DFT results

PBEsol on HSE06 geometries gives Mg on C's site in C [Fd-3m] (charge -1, spin 1/2, about C3v symmetry, nucleus: C with 4 C at 1.52 to 1.54 Å, 3.68 Å from the atom with the most spin, mean of 3 alike) (remark: not a gapped ground state in this method) a ¹³C isotropic hyperfine parameter a_iso of 4.77 MHz, a b(¹³C) (where A∥ = a + 2b) of 1.05 MHz and a spin-up minus spin-down electron count in the atom's Voronoi cell of 0.007 electrons.
PBEsol on HSE06 geometries predicts that the Mg–H complex (Mg_Si–H_i) in 4H-silicon carbide [P6_3mc] (4H polytype, charge 0, spin 1/2, on the quasi-cubic site of Si, about C1 symmetry, nucleus: C with 4 Si at 1.88 to 1.90 Å, 2.84 Å from the atom with the most spin) has a ¹³C isotropic hyperfine parameter a_iso of 7.69 MHz, a b(¹³C) (where A∥ = a + 2b) of 9.53 MHz and a spin-up minus spin-down electron count in the atom's Voronoi cell of 0.086 electrons.
DD-PBE0 on HSE06 geometries predicts that C on O's site in monoclinic ZrO2 [P21/c] (charge +2, spin 1, on the O site with 3 Zr at a mean 2.09 Å, about C1 symmetry, nucleus: C with 1 O at 1.32 Å and 3 Zr at 2.37 to 2.44 Å, part of the defect and with the most spin) (remark: this charge is never the stable one; the ground state is unsure) has a ¹³C isotropic hyperfine parameter a_iso of 63.2 MHz, a b(¹³C) (where A∥ = a + 2b) of -30.7 MHz and a spin-up minus spin-down electron count in the atom's Voronoi cell of 1.193 electrons.
PBEsol on HSE06 geometries gives the Al–C complex (Al_Si–C_Si) in α-quartz silicon dioxide [P3_221] (charge +1, spin 1, about C1 symmetry, nucleus: C with 3 O at 1.25 to 1.29 Å, part of the defect, 2.52 Å from the atom with the most spin) a ¹³C isotropic hyperfine parameter a_iso of -0.23 MHz, a b(¹³C) (where A∥ = a + 2b) of 0.41 MHz and a spin-up minus spin-down electron count in the atom's Voronoi cell of -0.002 electrons.
PBEsol on HSE06 geometries gives interstitial C in wurtzite AlN [P63mc] (charge 0, spin 1, about Cs symmetry, nucleus: C with 1 N at 1.31 Å and 3 Al at 1.91 to 2.27 Å, part of the defect and with the most spin) (remark: the ground state is unsure) a ¹³C isotropic hyperfine parameter a_iso of 7.82 MHz, a b(¹³C) (where A∥ = a + 2b) of -18.7 MHz and a spin-up minus spin-down electron count in the atom's Voronoi cell of 0.755 electrons.
PBEsol on HSE06 geometries gives an interstitial C atom in α-aluminum oxide (charge +3, spin 1/2, about C1 symmetry, nucleus: C with 3 O at 1.36 to 1.38 Å and 1 Al at 2.24 Å, part of the defect and with the most spin) (remark: a lower, rearranged state exists) a ¹³C isotropic hyperfine parameter a_iso of 543 MHz, a b(¹³C) (where A∥ = a + 2b) of 66.5 MHz and a spin-up minus spin-down electron count in the atom's Voronoi cell of 0.602 electrons.
r²SCAN on HSE06 geometries predicts that the B–C complex (B_Si–C_Si) in beta-silicon nitride [P6_3/m] (charge 0, spin 1/2, about C1 symmetry, nucleus: C with 3 N at 1.34 to 1.44 Å, part of the defect, 2.57 Å from the atom with the most spin) (remark: in a test radical the isotropic part was over 25% off the all-electron value) has a ¹³C isotropic hyperfine parameter a_iso of 0.35 MHz and a b(¹³C) (where A∥ = a + 2b) of 0.84 MHz.